DFT results

When tetragonal WGeO4 in P4/mmm (under 6 GPa) is calculated with PBEsol, the density of states N(E) averaged over approximately E_F ± 0.2 eV is 0.522 states/eV per atom.

We ran r2SCAN on monoclinic ZnAuSr2 in P2_1/m ((001) in-plane biaxial strain of +1.5%) and found that its density of states N(E) averaged over approximately E_F ± 0.2 eV is 0.696 states/eV per atom, its total energy per atom referenced to zero strain is 1.646 meV atom⁻¹ and its average in-plane stress (σ_xx + σ_yy)/2 (tensile > 0) is 0.558 GPa.

When ZrNbV2N4 in P4/mmm is calculated with HLE17, the density of states N(E) averaged over approximately E_F ± 0.2 eV is 0.617 states/eV per atom, the DOS spin polarization near E_F is 65.15 % and the max. atomic spin moment m_s is 2.323 μ_B.

We ran sX-LDA on monoclinic Al3BN2Sb2 in Pm and found that its density of states N(E) averaged over approximately E_F ± 0.2 eV is 0.218 states/eV per atom.

We ran PBEsol on monoclinic SnPdAg2 in P2_1/m and found that its density of states N(E) averaged over approximately E_F ± 0.2 eV is 0.352 states/eV per atom.

We ran r²SCAN+SOC on hexagonal PdLa2As2 in P6_3/mmc and found that its density of states N(E) averaged over approximately E_F ± 0.2 eV is 0.173 states/eV per atom.

We ran HSE06 on Sc2ZrPd in P4/mmm and found that its density of states N(E) averaged over approximately E_F ± 0.2 eV is 0.731 states/eV per atom and its mean magnitude of the group velocity on the Fermi surface is 4.143 10⁵ m/s.

We ran HSE06 on monoclinic W2Zr2N3 in C2/m (under uniaxial strain of +0.8% in the [100] direction) and found that its density of states N(E) averaged over approximately E_F ± 0.2 eV is 0.192 states/eV per atom, its total energy per atom referenced to zero strain is 0.778 meV atom⁻¹ and its σ (uniaxial, tension positive) is 2.618 GPa.

When tetragonal CuPt6Zr in P4/mmm (under 8 GPa) is calculated with r2SCAN, the density of states N(E) averaged over approximately E_F ± 0.2 eV is 0.800 states/eV per atom.

We ran PBEsol on monoclinic Cr2CoSe4 in C2/m ((001) in-plane biaxial strain of +1.5%) and found that its density of states N(E) averaged over approximately E_F ± 0.2 eV is 0.429 states/eV per atom, its DOS spin polarization near E_F is 55.49 %, its max. atomic spin moment m_s is 2.844 μ_B, its total energy per atom referenced to zero strain is 3.186 meV atom⁻¹ and its average in-plane stress (σ_xx + σ_yy)/2 (tensile > 0) is 2.072 GPa.

We ran r²SCAN+D4+SOC on tetragonal La5Se4S in I4/mmm and found that its density of states N(E) averaged over approximately E_F ± 0.2 eV is 0.612 states/eV per atom.

When tetragonal Rh4TiMg3 in P4/mmm (under uniaxial strain of +1.2% in the [001] direction) is calculated with r²SCAN-L, the density of states N(E) averaged over approximately E_F ± 0.2 eV is 0.392 states/eV per atom and the σ (uniaxial, tension positive) is 1.401 GPa.